First-principles data

crystal, functional, remark, smallest bond length between O of the adsorbate and Co of the surface [Å], d_max(O-H) within the adsorbate [Å], internal O-O bond length of the adsorbate [Å]
H₂O₂/Co(0001) adsorption system, rev-vdW-DF2, "some starts fell apart, so it may be short-lived", 2.09, 0.99, 1.50